Within MACE-MPA-0 (machine-learned potential), an alpha-NdB<sub>3</sub>O<sub>6</sub>(010) slab (thickness t = 8.0 Å) (remark: doubtful: the cell's symmetry or starting geometry may have kept it from a lower structure) is found to have a specific surface energy of 1.8 J m⁻².
Within r²SCAN+D3(BJ), a Zn<sub>3</sub>Cu<sub>2</sub>Sc<sub>2</sub>(100) slab (C2/m) (thickness t = 8.3 Å) is found to have an electron work function of 3.4 eV.
Within r²SCAN+rVV10, a MnSrTeO<sub>6</sub>(11-20) slab (P312) (thickness t = 7.6 Å) (remark: doubtful: it includes the strain energy of another functional's geometry) is found to have a specific surface energy of 1.5 J m⁻².
Within rVV10, Se substituting for Cl in CrFCl2 (Immm) (1 in 16) is found to have a net spin magnetic moment per cell of 1 μ_B and a maximum atom-resolved spin moment of 2.451 μ_B.
a HgCd<sub>2</sub>Se<sub>2</sub>Te(010) slab (Imm2) (thickness t = 11.1 Å) was studied in optB86b-vdW, where its IP equals 5.4 eV.
Within PBEsol, a Pb substitutional on In (site 1 of 2) in SnIn<sub>2</sub>CdO<sub>6</sub> (R3) (site fraction 1/6) is found to have a ΔE<sub>sub</sub> of 2.2 eV.
Within PET-MAD-S 1.6 (machine-learned potential), an Ir substitutional on Rh (next to 1 P) in Ni<sub>2</sub>Rh<sub>2</sub>AsP (P4mm) (site fraction 1/8) is found to have a ΔE<sub>sub</sub> of 1.0 eV.
Within HISS+SOC, an InAsF<sub>6</sub>(11-20) slab (R-3) (thickness t = 15.2 Å) is found to have a theoretical minimum direct energy gap of 5.277 eV.
Y substituting for Sn in rock-salt SnSe (Fm-3m) (1 in 16) was studied in rev-vdW-DF2, where its theoretical ε(lowest unoccupied) − ε(highest occupied) equals 0.000 eV.
A Ge substitutional on Se in chalcopyrite GaAgSe<sub>2</sub> (I-42d) (site fraction 1/16) was studied in HSE06, where its theoretical largest E<sub>g</sub> near the Fermi energy equals 0.940 eV and its theoretical ε(lowest unoccupied) − ε(highest occupied) equals 0.940 eV. In the lab, undoped GaAgSe2 (I-42d) shows a band gap of 1.83 eV.
Within AM05, an Al<sub>3</sub>Cu<sub>2</sub>Ni<sub>2</sub>(11-20) slab (R3m) (thickness t = 5.4 Å) (remark: doubtful: it includes the strain energy of another functional's geometry) is found to have a specific surface energy of 1.8 J m⁻².
Within r²SCAN+SOC, a Zn substitutional on Ti in antiperovskite AlTi<sub>3</sub>C (site fraction 1/24) is found to have a ΔE<sub>sub</sub> of 1.8 eV.